Simulation summary

compound & system & theory & remark & In 1s XPS binding energy shift (initial-state approximation) referenced to the mean of all In sites in the defect-free film [eV] & In 1s binding energy shift without final-state effects, relative to the same atom in the absence of the defect [eV] \\
\hline
amorphous InGaZnO_x (In/Ga/Zn molar ratio 4/1/1) & In atom (bonded to 4 O; 3.21 Å from the defect) at an O vacancy holding one H (charge -1; as H on metal; the missing O was bonded to 1 In and 2 Ga; nearest metals Ga at 1.6 Å, In at 1.7 Å, Ga at 2.1 Å, In at 3.5 Å and In at 3.6 Å) & DFT-r2SCAN & not checked against measurements; a learned potential made the glass; it may ionize in a larger cell; metals trap two of the electrons, and in HSE06 such forms are almost never as stable as charge +1; without the cell's charged background, about 0.2 eV higher per unit of positive charge; with the core hole its sign may differ & 0.38 & -0.02 \\
In-Zn-O in the amorphous phase (In:Zn at. ratio 2:1) & In atom (bonded to 5 O; 2.76 Å from the defect) at an O vacancy holding two H (charge 0; as two H on metals; the missing O was bonded to 4 In; nearest metals In at 1.9 Å, In at 2.1 Å, In at 2.4 Å, In at 2.6 Å and In at 3.4 Å) & DFT-r2SCAN & not checked against measurements; a learned potential made the glass; with the core hole its sign may differ & 0.28 & 0.07 \\
In-Zn-O in the amorphous phase (In:Zn at. ratio 1:2) & In atom (bonded to 5 O; 3.27 Å from the defect) at interstitial H (charge -1; as H on metal; nearest metals Zn at 1.6 Å, In at 2.2 Å, Zn at 2.4 Å, Zn at 3.1 Å and In at 3.3 Å) & DFT-r2SCAN & not checked against measurements; a learned potential made the glass; usually not the lowest form at this charge; without the cell's charged background, about 0.2 eV higher per unit of positive charge; with the core hole its sign may differ & 0.48 & -0.01 \\
In-Ga-O in the amorphous phase (In:Ga at. ratio 2:1) & In atom (bonded to 5 O; 3.84 Å from the defect) at interstitial H (charge +1; as a hydroxyl; nearest metals In at 2.3 Å, Ga at 2.4 Å, Ga at 2.7 Å, In at 3.0 Å and In at 3.2 Å) & DFT-r2SCAN & not checked against measurements; a learned potential made the glass; without the cell's charged background, about 0.2 eV higher per unit of positive charge; with the core hole its sign may differ & 0.30 & 0.22 \\
amorphous In-Ga oxide (In:Ga = 1:1) & In atom (bonded to 6 O; 3.51 Å from the defect) at an O vacancy (charge +2; the missing O was bonded to 3 In; nearest metals In at 2.7 Å, In at 2.7 Å, Ga at 2.8 Å, In at 2.9 Å and In at 3.2 Å) & DFT-r2SCAN & not checked against measurements; a learned potential made the glass; without the cell's charged background, about 0.2 eV higher per unit of positive charge; with the core hole its sign may differ & 0.47 & 0.20 \\
amorphous In-Ga-Zn oxide (In:Ga:Zn = 3:1:1) & In atom (bonded to 4 O; to 5 O without the defect; 2.24 Å from the defect) at an O vacancy (charge 0; the missing O was bonded to 2 In and 1 Ga; nearest metals In at 1.6 Å, Ga at 1.7 Å, In at 2.2 Å, In at 3.1 Å and Zn at 3.5 Å) & DFT-r2SCAN & not checked against measurements; a learned potential made the glass; with the core hole its sign may differ & 0.56 & 0.38 \\
In-Zn-O in the amorphous phase (In:Zn at. ratio 1:5) & In atom (with a share of the trapped electrons; neighbours O at 2.18, 2.22 and 2.24 Å; H at 2.45 Å; nearest metal Zn at 2.98 Å; 1.72 Å from the defect) at an O vacancy holding one H (charge -1; as H on metal; the missing O was bonded to 2 In and 1 Zn; nearest metals In at 1.7 Å, Zn at 1.8 Å, In at 2.6 Å, Zn at 2.8 Å and In at 3.0 Å) & DFT-r2SCAN & not checked against measurements; a learned potential made the glass; it may ionize in a larger cell; metals trap two of the electrons, and in HSE06 such forms are almost never as stable as charge +1; without the cell's charged background, about 0.2 eV higher per unit of positive charge; with the core hole its sign may differ & 0.20 & 0.20 \\
amorphous InGaZnO_x (In/Ga/Zn molar ratio 3/2/1) & In atom (bonded to 6 O; 3.84 Å from the defect) at an O vacancy (charge +2; the missing O was bonded to 1 In and 2 Ga; nearest metals In at 2.2 Å, Ga at 2.4 Å, Ga at 3.2 Å, In at 3.7 Å and Ga at 3.8 Å) & DFT-r2SCAN & not checked against measurements; a learned potential made the glass; without the cell's charged background, about 0.2 eV higher per unit of positive charge; with the core hole its sign may differ & 0.50 & 0.32 \\